compound & symmetry & theory & remark & electron effective mass [electron masses] \\
\hline
orthorhombic Cs$_{2}$Pt$_{3}$S$_{4}$ & Fmmm, orthorhombic & RPBE & doubtful: it relaxed to a cell whose proportions differ from the given one's by over 8% & 1.22 \\